[PBEsol on r²SCAN geometries] Ti2CN (I41/amd), In migration by the vacancy mechanism, an ordered alloy, on Ti's site, paired with a vacancy of Ti (remark: not checked against measurements; activation energies built on it missed their lab check): 3D migration barrier = 4.37 eV, maximum saddle-point energy of the dopant-moving jumps, with the lowest dopant–vacancy pair as zero = 2.01 eV
[r²SCAN with a full core hole] amorphous ternary oxide containing gallium and zinc in a mole ratio of 1 to 5, O atom (neighbours Ga at 1.85 Å (which has 4 O), Zn at 1.97 Å (4 O), Zn at 2.01 Å (4 O), Zn at 2.03 Å (3 O); 3.35 Å from the defect) at an O vacancy (charge 0; the missing O was bonded to 4 Zn; nearest metals Zn at 1.5 Å, Zn at 1.7 Å, Zn at 2.4 Å, Zn at 2.9 Å and Zn at 3.0 Å), broadening of 1 eV, energy axis shifted so the ZnO peak matches experiment (remark: not checked against measurements; a learned potential made the glass; includes a lasting rearrangement of the glass): O K-edge XANES peak height (absolute cross section, peak 1 of 2) = 1.21 Mb, σ_abs at O K-edge peak 2 of 2 = 1.20 Mb
[DD-PBE0 on r²SCAN geometries] additional nickel atom in the amorphous InGaZnO₄ matrix, averaged over cells with only the lowest-energy site of each counted (remark: not checked against measurements; a learned potential made the glass): transition level ε(+3/+2) measured from the VBM = 1.03 eV
[DFT-r2SCAN] MoP (P-6m2), vacancy-mediated migration of scandium, substituting for Mo, as a complex with a vacant Mo site (remark: a structure wasn't relaxed in its final electronic state): QTAIM charge of Sc in the ground-state configuration = 1.53 e, local magnetic moment on Sc in the most stable configuration = 0 μB, ΔV_rel (ground state) = 4.1 Å³, shortest Sc-P distance in the lowest-energy state = 2.54 angstrom, shortest Sc-Mo distance in the lowest-energy state = 3.19 angstrom
[r²SCAN-D4/SMD//B3LYP-D4] aqueous Si-O scission with F⁻ as the etching species (SiH(GeH₃)₂-OH cluster for SiGe), with 3 extra explicit water molecules and 1 M etchant, via an associative route (remark: this method missed its lab check; the change with temperature is unreliable; rough, as its top isn't a saddle): log₁₀(k_TST/s⁻¹) per bond (80 °C, [etchant] = 1 M) = -1.0
[RPBE on r²SCAN geometries] MoN (Pnma), migration of the zinc interstitial, b < c < a (remark: not checked against measurements; the perfect host can distort, which makes this less sure): Em along [010] = 1.75 eV, migration energy in the (100) plane = 1.82 eV, 3D migration barrier = 2.55 eV, highest saddle-point energy along the Zn diffusion path relative to bulk Zn = 8.79 eV
[PBEsol on HSE06 geometries] alpha-quartz SiO₂, copper-sulfur pair (Cuᵢ–S(O)), 0 charge state, S = 1/2, symmetry close to C1 (remark: this charge is never the stable one): spin population summed over all Cu atoms = 0.32 electrons, spin population summed over all O atoms = 0.26 electrons, spin population summed over all S atoms = 0.23 electrons, spin population summed over all Si atoms = 0.20 electrons
[r²SCAN+rVV10] 3-atom Bi cluster on clean TiSi₂(001) in the C54 structure, energetically lowest form found, including reactive binding to the surface (remark: it reacts with the surface, and a lower structure may well be missing; the thin slab distorts; the surface is metastable, as it has a lower form): shortest Bi-Bi distance in the cluster = 3.22 angstrom, shortest distance to a surface Si atom = 2.66 angstrom, net Bader charge of the cluster = -0.77 e, net spin magnetization of the cluster by Hirshfeld partitioning = 0.0 μB, E_adh (vs. isolated cluster at its as-adsorbed geometry, positive if bound) = 7.95 eV